Calculated properties

We ran PBE+D3(BJ) on neutral Se on the S site in trigonal ordered HfS0.5SeTe0.5 in P3m1, trigonal (supercell of 24 atoms) and found that its D(E) averaged from about 0.4 eV below to about 0.4 eV above EF is 0.466 states/eV per atom.
When triclinic ordered Sn0.25Si0.25Ge0.5O2 in P-1, triclinic is calculated with r²SCAN, the electron band mass is 0.28 mₑ.